Calculations on ScTiCoIr [F-43m] with r2SCAN meta-GGA yield a magnetic moment at the Sc site of -0.12 μB, a magnetic moment at the Ti site of -0.22 μB, a magnetic moment at the Co site of 1.54 μB and a magnetic moment at the Ir site of 0.17 μB. With r²SCAN+U, we obtain for SrYNiO$_{4}$ [I4mm] a magnetic moment at the Ni site of 1.14 μB. With r2SCAN meta-GGA, we obtain for Fe$_{2}$TiIn [P4/mmm] a magnetic moment at the Fe site of 2.68 μB, a magnetic moment at the Ti site of -1.10 μB and a magnetic moment at the In site of -0.06 μB. Calculations on W$_{2}$O$_{5}$ [Cmmm] with r²SCAN+U yield a magnetic moment at the W site of 0.52 μB. Calculations on Ag$_{2}$PbNpCl$_{8}$ [P-1] with r²SCAN+rVV10 yield a magnetic moment at the Np site of 2.86 μB. With r2SCAN meta-GGA, we obtain for VNiPt$_{4}$ [C2/m] a magnetic moment at the V site of 0.79 μB and a magnetic moment at the Ni site of 0.79 μB. Calculations on Pb$_{2}$NpCl$_{8}$ [C2/m] with r²SCAN+rVV10 yield a magnetic moment at the Np site of 2.83 μB. Calculations on NaTl$_{2}$CrF$_{6}$ [Fm-3m] with r²SCAN+U yield a magnetic moment at the Cr site of 2.41 μB.